{"compound": "Ga4 La2 Ni1 Pd1", "space_group": "No. 38", "system": "-1% uniaxial strain along [010]", "method": "revPBE", "cell volume per atom [A^3/atom]": 21}
{"compound": "Ca2 N2 Zn1", "space_group": "No. 139", "system": "+0.8% biaxial strain in the (001) plane", "method": "DFT-PBEsol", "unit-cell parameter a [Å]": 3.578, "unit cell dimension c [Å]": 12.43, "density ρ [g/cm³]": 3.623, "mean nearest-neighbor separation [Å]": 2.039, "minimum first-shell coordination distance d_min of Ca [Å]": 2.364, "largest Ca–ligand distance in the first coordination shell [Å]": 2.538, "measured": "unstrained Ca2 N2 Zn1 (I4/mmm): a = 3.583, c = 12.658 Å"}